First-principles data

Within DFT (PBEsol), a neutral aluminum vacancy defect in Zr-Pd-Zn-Al compound Zr2Pd4ZnAl (P-3m1) (periodic cell with 72 atoms) is found to have a DOS near EF (about ±0.4 eV) of 0.579 states/eV per atom.

Within OFR2, the Ce-Ni-Al compound CeNiAl4 (Cmcm) (remark: doubtful: the average over energy may be far from the value at the Fermi level itself, and can even change the other way) is found to have a DOS near EF (about ±0.4 eV) of 1.460 states/eV per atom.

Within hybrid DFT (HSE06), a substitutional lithium impurity at the gold site in A15 V3Au (Pm-3n) (1 out of 8) is found to have a DOS near EF (about ±0.4 eV) of 0.757 states/eV per atom.

BaRu2Ge2 (barium ruthenium germanide) (Fddd) was studied in DFT (r2SCAN), where its DOS near EF (about ±0.4 eV) equals 0.310 states/eV per atom.

Within WC, a substitutional cadmium impurity at the gallium site in Zn-Ga compound Zn2Ga (I4/mmm) (1 out of 9) is found to have a DOS near EF (about ±0.4 eV) of 0.241 states/eV per atom.

Within DFT (PBEsol), a substitutional germanium impurity at the carbon site (next to 2 Hf, 1 Mo and 3 Zr) in HfZr2MoC4 (hafnium zirconium molybdenum carbide) (P-1) (1 out of 16) is found to have a DOS near EF (about ±0.4 eV) of 0.347 states/eV per atom.

A neutral nitrogen vacancy defect (site 4 of 4) in Hf5VC2N4 (P3m1) (periodic cell with 48 atoms) was studied in DFT (r2SCAN), where its DOS near EF (about ±0.4 eV) equals 0.296 states/eV per atom.

Within SCAN+rVV10, a neutral germanium vacancy defect (next to 2 C) in Ge2C (P21) (periodic cell with 24 atoms) is found to have a DOS near EF (about ±0.4 eV) of 0.191 states/eV per atom.

the Ta-Mo compound Ta4Mo3 (R3m) was studied in BLYP, where its DOS near EF (about ±0.4 eV) equals 0.797 states/eV per atom.

A substitutional chromium impurity at the platinum site in ZrPtSe2Te2 (P-3m1) (1 out of 4) was studied in r2SCAN+rVV10, where its DOS near EF (about ±0.4 eV) equals 0.291 states/eV per atom, its spin polarization near EF equals 7.29 %, its total spin moment ms of the cell equals 2.699 μ_B and its highest spin magnetic moment among all atomic sites equals 3.073 μ_B.

A neutral Fe-on-Pt antisite in MoFe4Pt (F-43m) (24-atom cell) was studied in rMS-RPBEl (remark: doubtful), where its DOS near EF (about ±0.4 eV) equals 0.808 states/eV per atom, its spin polarization near EF equals -18.39 %, its total spin moment ms of the cell equals 31.38 μ_B and its highest spin magnetic moment among all atomic sites equals 2.957 μ_B.

A neutral phosphorus vacancy defect (8-fold site) in Zr3Pd4P4 (zirconium palladium phosphide) (Immm) (periodic cell with 33 atoms) was studied in hybrid DFT (HSE06), where its DOS near EF (about ±0.4 eV) equals 0.276 states/eV per atom.

SrLaTeSe (R3m) was studied in hybrid DFT (HSE06), where its DOS near EF (about ±0.4 eV) equals 0.381 states/eV per atom.

Within DFT (PBEsol), a neutral zirconium-on-zinc antisite in Hf-Zr-Mo-Zn compound HfZrMoZn (P4mm) (periodic cell with 32 atoms) is found to have a DOS near EF (about ±0.4 eV) of 0.844 states/eV per atom.

Ge substituting for In in Ca2Au3InAl4 (P-4m2) (1 in 4) was studied in r2SCAN+SOC, where its DOS near EF (about ±0.4 eV) equals 0.373 states/eV per atom.

Within r2SCAN+SOC, the Ti-Co-Pd-Ga compound TiCoPdGa (I-4m2) is found to have a DOS near EF (about ±0.4 eV) of 0.518 states/eV per atom.

Within DFT (PBEsol), a substitutional manganese impurity at the iron site (site 2 of 5) in Fe-Co-Ni compound Fe5Co2Ni (R3m) (1 out of 20) is found to have a DOS near EF (about ±0.4 eV) of 1.067 states/eV per atom, a spin polarization near EF of -40.92 %, a total spin moment ms of the cell of 68.01 μ_B and a highest spin magnetic moment among all atomic sites of 2.895 μ_B.

Within r2SCAN+SOC, a neutral platinum-on-germanium antisite in ordered Pt2Ge0.5Si0.5 (P4/mmm) (periodic cell with 24 atoms) is found to have a DOS near EF (about ±0.4 eV) of 0.373 states/eV per atom.

A substitutional silver impurity at the copper site in YCu2O4 (yttrium copper oxide) (C2/c) (1 out of 8) was studied in DFT (r2SCAN), where its DOS near EF (about ±0.4 eV) equals 0.155 states/eV per atom, its spin polarization near EF equals 57.60 %, its total spin moment ms of the cell equals 4 μ_B and its highest spin magnetic moment among all atomic sites equals 0.582 μ_B.

Ti2TaNbAl10Hg2 (P4mm) (middle pair) was studied in optB88-vdW, where its DOS near EF (about ±0.4 eV) equals 0.548 states/eV per atom.

Within MGGAC, a substitutional phosphorus impurity at the sulfur site (next to 2 Mo and 1 V) in V2TiMoS8 (vanadium titanium molybdenum sulfide) (Pmm2) (with 12.5% phosphorus) is found to have a DOS near EF (about ±0.4 eV) of 0.294 states/eV per atom, a spin polarization near EF of 14.34 %, a total spin moment ms of the cell of 1.953 μ_B and a highest spin magnetic moment among all atomic sites of 1.533 μ_B.

Within r2SCAN+SOC, a neutral Ge interstitial in Sn2Si6C7Ge (R3m) (48-atom cell) is found to have a DOS near EF (about ±0.4 eV) of 0.077 states/eV per atom.

Within r2SCAN+SOC, a substitutional tungsten impurity at the iridium site in L12 TiIr3 (Pm-3m) (1 out of 24) is found to have a DOS near EF (about ±0.4 eV) of 0.670 states/eV per atom.

β-Ti3Au (Pm-3n) was studied in r2SCAN+rVV10, where its DOS near EF (about ±0.4 eV) equals 0.995 states/eV per atom.